Simulation summary

monoclinic O₂Zr, at 6 GPa; PBEsol; elastic Debye temperature: 590.7 K